Simulation summary

wurtzite GaN (P63mc), Sn on Ga's site next to a vacancy of N, charge +1, spin 1/2, about C1 symmetry, nucleus: Sn with 3 N at 2.10 to 2.13 Å, part of the defect, 3.04 Å from the atom with the most spin; HSE (remark: the isotropic part lacks core polarization); smallest-magnitude principal value of the ¹¹⁹Sn hyperfine tensor -1079 MHz; A(¹¹⁹Sn) principal value (middle in magnitude) -1123 MHz; tin-119 hyperfine tensor eigenvalue with the largest absolute value -1461 MHz
cassiterite (SnO2), Bi_Sn center, charge 0, spin 1/2, about D2h symmetry, nucleus: Sn with 6 O at 2.06 to 2.07 Å, 4.75 Å from the atom with the most spin, mean of 4 alike; HSE (remark: the isotropic part lacks core polarization); smallest-magnitude principal value of the ¹¹⁹Sn hyperfine tensor -35.7 MHz; A(¹¹⁹Sn) principal value (middle in magnitude) -35.8 MHz; tin-119 hyperfine tensor eigenvalue with the largest absolute value -36.3 MHz